DFT results

compound	symmetry	theory	result
Y2ZnO2	I4/mmm, no. 139	r2SCAN, for the best-conducting or the mean polarisation	energy of the first plasmon for the polarisation of highest conductivity or averaged over polarisations 3.34 eV
YCl3	P63/m	DD-RSH-CAM with spin-orbit coupling	calculated band gap Eg 6.67 eV
GaCrF6	R-3, no. 148	r2SCAN+U	ρ 4.21 g/cm³; energy above the convex hull of competing phases 1 meV atom⁻¹
MoTe4I	P-1, no. 2	DFT-r2SCAN	effective hole mass mh* along the direction of largest mass 1.97 m_e; VB1–VB2 splitting at the VBM 0.38 eV; smallest splitting between the lowest and next conduction bands near the conduction band minimum 0.58 eV; smallest energy separation to the next band among states near the valence band maximum 0.26 eV; r²SCAN mean in-plane hole mass 0.58 m_e
Sr2BN2Br	R-3m	optB86b-vdW	magnetic moment per atom 0.00 μ_B/atom
Mg2RuZn	Fm-3m, no. 225	DFT-r2SCAN	ρ 5.76 g/cm³; energy above the convex hull of competing phases 167 meV atom⁻¹; energy of cohesion 2.81 eV/atom; N(EF) 0.40 per eV per atom
Pb2ThSi2O8	R-3m, no. 166	DFT-HSE06	calculated minimum vertical gap between the valence and conduction bands 5.19 eV
LaNiSb	P63/mmc, no. 194	DFT-r2SCAN	formation enthalpy -0.97 eV/atom